formula & space group & theory & result \\
\hline
tetragonal ordered ZnTe$_{0.8}$S$_{0.2}$ & No. 119 & r2SCAN+rVV10 & ρ 5.51 g/cm3; energy above the convex hull of competing phases 35 meV atom⁻¹; E$_{coh}$ per atom 2.74 eV atom⁻¹ \\
cubic Ta$_{6}$Ni$_{8}$Os$_{8}$Be$_{7}$ & No. 225 & r2SCAN & ρ 14.64 g/cm3; energy above the convex hull of competing phases 146 meV atom⁻¹; E$_{coh}$ per atom 6.37 eV atom⁻¹; DOS(E$_{F}$) 0.64 per eV per atom \\